compound  symmetry  functional  remark  energy of formation [eV/atom]
BrClCs2  Fm-3m  WC  -  -2.18
CGeOSn  R3m  MACE-MPA-0 (machine-learned potential)  -  0.03
Ge3C  P-3m1  DFT (LDA)  -  1.04
MgZn5P4  P-42m  DFT-PBE  -  -0.09
Co8Ga3Mn4Si  R-3m  DFT-PBE  -  -0.29
TaNbP2  P-6  PET-MAD-S 1.6 (machine-learned potential)  -  -0.42
Cu2Nb4O11  C2/m  SevenNet-0+D3(BJ) (machine-learned potential)  -  -2.08
CaMgO8Pt6  Pm-3  DFT (LDA)  doubtful: it includes the strain energy of another functional's geometry  -1.20
Al2BN6Sc3  C2/m  MACE-MPA-0 (machine-learned potential)  -  -1.22
Ti2TaMoSi4  Pmm2  MS2  -  -0.30
C6Si5Sn  R3  DFT (r2SCAN)  doubtful: it includes the strain energy of another functional's geometry  -0.12
SSeSn2  R-3m  DFT-PBE  -  -0.42